First-principles data

5-layer stack of WSe2 in AbA CaC AbA BcB CbC stacking, stacking order: bottom → top, anions: uppercase by rev-vdW-DF2 (remark: not checked against measurements) -> spacing between the facing atomic planes of layers 1 and 2 (from the bottom) 3.187 Å, spacing between the facing atomic planes of layers 2 and 3 (from the bottom) 3.186 Å, spacing between the facing atomic planes of layers 3 and 4 (from the bottom) 3.185 Å, spacing between the facing atomic planes of layers 4 and 5 (from the bottom) 3.177 Å
van der Waals stack of 5 WS₂ monolayers in AbA-BcB-AbA-BaB-AcA registry, stacking order: bottom → top, anions: uppercase by optB86b-vdW (remark: not checked against measurements) -> spacing between the facing atomic planes of layers 1 and 2 (from the bottom) 3.067 Å, spacing between the facing atomic planes of layers 2 and 3 (from the bottom) 3.066 Å, spacing between the facing atomic planes of layers 3 and 4 (from the bottom) 3.075 Å, spacing between the facing atomic planes of layers 4 and 5 (from the bottom) 3.068 Å
a 5-layer stack of MoS2 in AbA CaC AcA CbC BcB stacking, sites lettered from the bottom, anions in capitals by r2SCAN+rVV10 -> spacing between the facing atomic planes of layers 1 and 2 (from the bottom) 3.099 Å, spacing between the facing atomic planes of layers 2 and 3 (from the bottom) 3.111 Å, spacing between the facing atomic planes of layers 3 and 4 (from the bottom) 3.090 Å, spacing between the facing atomic planes of layers 4 and 5 (from the bottom) 3.118 Å